1. γ-CrO(OH) in Cmc21, orthorhombic: r²SCAN+rVV10 magnetic moment 0.00 μB/atom
2. indium vanadium oxide InVO4 in I41/a, tetragonal: r²SCAN magnetic moment 0.00 μB/atom